DFT results

* ZnGa4Al5 (P2/m), (110) surface, 6.1 Å film: DFT (LDA) (remark: doubtful: it includes the strain energy of another functional's geometry) surface energy per unit area 0.8 J/m²
* La2Y4Sn3O2 (I4/mmm), (101) surface, 9.1 Å film: DFT-PBEsol surface energy per unit area 1.0 J/m²
* MgCu4P2 (P42/mnm), (001) face, 5.6 Å thick film: MACE-MPA-0 (machine-learned potential) surface energy per unit area 0.8 J/m²
* Hf2Zr2N3 (C2/m), (110) face, 9.2 Å thick film: r²SCAN+D3(BJ)-ATM surface energy per unit area 2.7 J/m²
* Nb3W2Mo (P4mm), (110) face, 9.0 Å thick film: DFT-PBEsol surface energy per unit area 2.9 J/m²
* Na2TiO3 (C2/c), (001) face, 7.5 Å thick film: LAK (remark: doubtful: it includes the strain energy of another functional's geometry) surface energy per unit area 1.2 J/m²
* SrCo2GeP (I4mm), (100) face, 3.8 Å thick film: DFT-r2SCAN surface energy per unit area 1.4 J/m²
* Nb3In (P4/mmm), (110) face, 9.6 Å thick film: DFT-r2SCAN surface energy per unit area 1.9 J/m²
* TiAlNb2C4 (C2/m), (010) face, 7.7 Å thick film: r²SCAN+SOC surface energy per unit area 3.3 J/m²
* AgInSe2 (silver indium diselenide) (R3m), (11-20) face, 8.6 Å thick film: r²SCAN+D3(BJ) surface energy per unit area 0.3 J/m²
* ScV2 (I4/mmm), (110) face, 4.5 Å thick film: DFT-PBEsol surface energy per unit area 1.8 J/m²
* Au5Sn2Sb2 (C2/m), (010) face, 6.7 Å thick film: DFT-PBEsol (remark: doubtful: the cells may differ in a second way, such as a distortion that only some of them made, so their differences needn't come from the stated change) surface energy per unit area 0.5 J/m²
* TiRuRhIn (F-43m), (110) face, 8.8 Å thick film: DFT (LDA) (remark: doubtful: it includes the strain energy of another functional's geometry) surface energy per unit area 2.2 J/m²
* LaFe (R-3m), (11-20) surface, 5.9 Å film: HSEsol (remark: doubtful: it includes the strain energy of another functional's geometry) surface energy per unit area 1.0 J/m²
* NaNiO2 (P21/c), (110) surface, 11.7 Å film: r²SCAN+rVV10 surface energy per unit area 1.5 J/m²
* Fe3Co3Ni (R3m), (11-20) surface, 3.7 Å film: DFT-PBEsol surface energy per unit area 2.7 J/m²